DFT results

TaAsO (space group P21/c); DFT-r2SCAN; shortest distance between two atoms: 1.979 Å
zirconium orthosilicate (space group P2); DFT-PBEsol (remark: doubtful: it includes the strain energy of another functional's geometry); formation energy: -3.04 eV per atom [lab value: ZrSiO4 (zircon, I41/amd): formation enthalpy = -2033.4 kJ/mol (298 K)]